tetragonal AsBaGeIr₂ [I4mm] by DFT (r2SCAN) => ε_1 at 633 nm 4.6, imaginary part of the dielectric function at 633 nm 18